First-principles data

the aqueous reaction SiF3(SiH2CH3) + H2O → SiH3(CH3) + SiF3(OH), undissociated molecules at 1 mol/L in pure water, no explicit solvent / ωB97M-V/C-PCM//B3LYP-D4 (remark: checked against only a few measurements) / Gibbs energy of reaction at 25 °C: -123.6 kJ/mol
TiO2 in the rutile structure with Al on 1 of the Ti sites and H on 1 of the interstitial sites in 8 formula units, film orientation: (101), in-plane lattice: clamped to IrO2, space group: P1, configuration: lowest in energy found, axes: ideal rutile cell / DFT (LDA) (remark: not checked against measurements; for one orientation of the dopants; the film keeps a shear from its dopants' order; undoped rutile TiO2 comes out much too soft; includes local shifts around the defects) / ionic polarization from formal charges: 7.7 μC/cm²
bare Ru(0001) surface, band of the skeletal bend at N bonded to two C, Hf and Ru (mixed with the rock of CH3 bonded to N; the higher in wavenumber of 2 such; 2 modes per cell) at the reacting site after the step Hf(NMe2)4 → Hf(NMe2)3* + NMe2*, cell area 1.0 nm² / r²SCAN+rVV10 (remark: not checked against measurements; the product may have lower forms) / infrared intensity (per cell, field normal to the surface): 1.0 km/mol
In2O3 (amorphous), O atom (bonded to 4 In; 2.90 Å from the defect) at interstitial H (charge -1; as a hydroxyl; nearest metals In at 2.6 Å, In at 2.7 Å, In at 2.7 Å, In at 2.7 Å and In at 2.9 Å) / LAK on r²SCAN geometries (remark: such values missed their lab check; a learned potential made the glass; it may ionize in a larger cell; metals trap two of the electrons, and in HSE06 such forms are almost never as stable as charge +1; the sign means little, as η is near 1) / quadrupole coupling C_Q of ¹⁷O: 1.96 MHz
amorphous phase of SrTiO3, reaction Sr-O + NH3 → Sr-NH2 + H-O of one molecule with one Sr-O bond, at one 2.5 Å bond picked as typical, with the attacked Sr bonded to 8 O, and the leaving O to 1 Ti and 4 Sr at angles of 87°, 95°, 104° and 105° to the bond / r²SCAN on r²SCAN+rVV10 geometries (remark: not checked against measurements; a learned potential made the glass; other bonds change too; the search is unsure in glasses with a metal) / energy of the molecule beside the bond before it reacts (relative to the free gas and the empty glass): 0.67 eV
Ti2AlN [P63/mmc], MAX phase, relaxed shear along [-12-10] on (10-10) / DFT (r2SCAN) / strain energy (at 21% shear strain): 206.8 meV/atom / strain energy (at 24.5% shear strain): 270.4 meV/atom / strain energy (at 26.2% shear strain): 303.2 meV/atom / strain energy (at 28% shear strain): 335.6 meV/atom
2H-moly disulfide, point defect Re_{Mo}, net spin moment: 0 μB for charge +1, 1 μB for charge 0 / DD-r²SCAN (remark: the carrier changes its orbital on the way; such barriers missed their lab check, and real ones can be far lower) / Marcus capture barrier (electron capture at charge +1): 0.06 eV / classical capture barrier from the configuration-coordinate curves (hole capture at charge 0): 0.51 eV / Marcus capture barrier (hole capture at charge 0): 0.85 eV
perovskite BaTiO3:La,Al (4 La_Ba + 4 Al_Ti per 8 f.u.), single quasirandom supercell relaxed to zero stress, Cc, pseudocubic axes ordered a ≤ b ≤ c / DFT (LDA) (remark: not checked against measurements) / lattice constant a: 3.846 Å / lattice constant b: 3.846 Å / lattice constant c: 3.854 Å / volume per formula unit: 57.02 Å³ / mean bond angle at the anions that join octahedra: 175.1 degrees
α-cristobalite SiO2(101) with 4.9 single silanols per nm², reaction O-GaMe2* + Me2NNH2 → O-GaMe(NHNMe2)* + CH4 (co-reactant's ligand exchange; following O-H* + GaMe3 → O-GaMe2* + CH4; the grafted Ga is bonded to one O and one OH of the surface), 1.63 nm² cell / r²SCAN+rVV10 (remark: not checked against measurements) / reaction energy (from the separated reactants to the separated products): -0.62 eV / reaction energy (from the separated reactants to the separated products, at the best site found): -0.99 eV / reaction energy (from the separated reactants to the adsorbed products, before desorption): -0.83 eV / desorption energy of the gaseous product: 0.22 eV
one Si atom on free-standing graphene with a single C vacancy whose 3 rim atoms are replaced by N, in its as-landed position / r²SCAN+rVV10 / harmonic wavenumber of the guest with the sheet held still (highest mode): 434 cm-1 / harmonic wavenumber of the guest with the sheet held still (2nd highest mode): 414 cm-1 / harmonic wavenumber of the guest with the sheet held still (3rd highest mode): 410 cm-1
amorphous indium-zinc oxide (1:5 In:Zn), O atom (of a hydroxyl; neighbours Zn at 1.98 Å (which has 4 O), Zn at 2.01 Å (4 O), Zn at 2.07 Å (4 O); H at 0.982 Å; 0.98 Å from the defect) at two interstitial H from a split H2 (charge 0; as one H on metal and a hydroxyl; the metals nearest to either H are Zn at 1.7 Å, Zn at 1.7 Å, Zn at 2.3 Å, Zn at 2.4 Å and Zn at 2.6 Å) / DFT (r2SCAN) (remark: not checked against measurements; a learned potential made the glass; with the core hole its sign may differ) / initial-state O 1s binding-energy shift (relative to its element's mean in the defect-free film): 1.18 eV / initial-state O 1s binding-energy shift (relative to the same atom without the defect): 1.86 eV
a single Mg adatom on Re(0001) / r²SCAN+rVV10 / distance to the nearest Re atom (at the easiest hop's saddle): 2.70 Å / height above the clean surface's outermost atom (at the easiest hop's saddle): 2.28 Å / Bader charge (at the easiest hop's saddle): 1.15 e / magnitude of its Hirshfeld spin moment (at the easiest hop's saddle): 0.00 μB
Br-doped 2H-MoSe2 (P63/mmc) with 1% of Se sites substituted (3.2×10²⁰ cm⁻³), layered bulk, periodic dopants (q = 0), undoped r2SCAN+rVV10 cell, w/o SOC / r²SCAN on r²SCAN+rVV10 geometries (remark: not checked against measurements) / energy of the conduction valley at 0.25 of the way from K to H relative to the band edge (undoped host): 0.179 eV / change on doping in the energy of the conduction valley at 0.25 of the way from K to H relative to the band edge: 0.066 eV / depth of the valence valley at K below the valence band edge (undoped host): 0.323 eV / change on doping in the depth of the valence valley at K below the valence band edge: -0.007 eV
Ca,Ta co-doped antipolar orthorhombic Pbca Hf0.5Zr0.5O2 with 3.12% Ca and 6.25% Ta on the cation sites, σ = 0, single SQS configuration, Zr15Hf14Ta2CaO64 / HSE06 on r²SCAN+rVV10 geometries (remark: not checked against measurements) / highest filled level relative to the polar Pca21 phase's (aligned at the anions): -0.07 eV / lowest empty level relative to the polar Pca21 phase's (aligned at the anions): -0.06 eV
Ga-site vacancy close to the HfO2/GaN(0001) interface, 6.1 Å inside GaN from its Ga-polar (0001) interface with HfO2 (interface 1), bonded to 4 N / HISS (remark: one site in one model; the defect moves or rebonds away from this site; the same calculation in HSE06 missed its lab check) / transition level above valence band of GaN (+3/0): 1.34 eV
a bilayer of MoSSe (Se-Mo-S from the bottom) on MoSSe (S-Mo-Se from the bottom) in AbA AbA stacking, at +2% biaxial strain, sites lettered from the bottom, anions in capitals / rev-vdW-DF2 (remark: not checked against measurements; sensitive to the choice of valence shells) / energy relative to AbA BcB stacking: 73.92 meV per unit cell / interlayer spacing between the facing atomic planes: 3.801 Å